## LiYPdSn in F-43m
DFT (LDA) results
remark: without LO-TO splitting
highest zone-center phonon frequency: 344 cm⁻¹

## YWN₃ in Pm
PET-OMat-S (machine-learned potential) results
remark: without LO-TO splitting
highest zone-center phonon frequency: 904 cm⁻¹

## CdHg₂ZnS₄ in Cm
DFT-HSE06 results
remark: without LO-TO splitting
highest zone-center phonon frequency: 310 cm⁻¹

## TiTaWRu in P4mm
MACE-MPA-0 (machine-learned potential) results
remark: without LO-TO splitting
highest zone-center phonon frequency: 275 cm⁻¹

## Nb₃VP₄ in P3m1
DFT-HSE06 results
remark: without LO-TO splitting
highest zone-center phonon frequency: 427 cm⁻¹

## La₅Te in P4/mmm
PET-OMat-S (machine-learned potential) results
remark: without LO-TO splitting
highest zone-center phonon frequency: 119 cm⁻¹

## ZnCd₃Te₄ in P3m1
r2SCAN+D3(BJ)-ATM results
remark: without LO-TO splitting
highest zone-center phonon frequency: 183 cm⁻¹

## D022 TaPt₃ in I4/mmm, cell parameters taken from VPt₃
DFT-HSE06 results
remark: without LO-TO splitting
highest zone-center phonon frequency: 190 cm⁻¹

## Ca₄AlAs in P4/mmm
DFT-PBEsol results
remark: without LO-TO splitting
highest zone-center phonon frequency: 234 cm⁻¹

## Sc₂B in P-3m1
HSE06+D3(BJ) results
remark: without LO-TO splitting
highest zone-center phonon frequency: 520 cm⁻¹

## Ti₂SnN in R-3m
DFT (LDA) results
remark: without LO-TO splitting
highest zone-center phonon frequency: 626 cm⁻¹

## LaNiO₃ in Imma, +2.25% [010]/[001] shear strain
DFT-PBEsol results
remark: without LO-TO splitting
highest zone-center phonon frequency: 606 cm⁻¹

## ScKTe₂ in P-3m1
PET-OMat-S (machine-learned potential) results
remark: without LO-TO splitting
highest zone-center phonon frequency: 235 cm⁻¹

## HfMoGe₄ in C2/m
DFT-HSE06 results
remark: without LO-TO splitting
highest zone-center phonon frequency: 234 cm⁻¹

## CuTlTe₂ in I-42d
DFT (LDA) results
remark: without LO-TO splitting
highest zone-center phonon frequency: 193 cm⁻¹

## ZrTiGe₂O₈ in Immm, under 2.5 GPa
DFT-HSE06 results
remark: without LO-TO splitting
highest zone-center phonon frequency: 856 cm⁻¹